DFT results

With PBE, we obtain for ZrSnO4 in P21 a cell volume per atom of 28.2 Å3/atom.
With MACE-MPA-0 (machine-learned potential), we obtain for GaScAl2O6 in Pmma (Pmma chemical order, 33% hetero-pairs) a cell volume per atom of 9.6 Å3/atom.
With rigid-ion Morse (force field), we obtain for MgZn4O5 in Imm2 a cell volume per atom of 11.7 Å3/atom.
Calculations on La3Ti2N3O4 in I-4m2 (P = 8 GPa) with PBE yield a cell volume per atom of 13.0 Å3/atom.
Calculations on Zn5SeTe4 in I-4 with PBEsol yield a cell volume per atom of 26.8 Å3/atom.
With MACE-MPA-0 (machine-learned potential), we obtain for CuScSn2O6 in R3 a cell volume per atom of 12.5 Å3/atom.
Calculations on InAlGe in P63/mmc with PET-OMat-S (machine-learned potential) yield a cell volume per atom of 23.7 Å3/atom.
With PBE, we obtain for Co3Ni2Si10 in Immm (+1.2% strain applied along the [100] axis) a cell volume per atom of 13.0 Å3/atom.
With PBE, we obtain for ZrMoGeSi3 in Amm2 a cell volume per atom of 15.6 Å3/atom.
Calculations on SrTiN2 in P4/nmm with PBE+D2 yield a cell volume per atom of 14.3 Å3/atom.
Calculations on YFe2CoH6 in Amm2 with LDA yield a cell volume per atom of 7.0 Å3/atom.
With PBE, we obtain for YSc3In2N6 in Cm (-0.75% strain applied along the [100] axis) a cell volume per atom of 12.6 Å3/atom.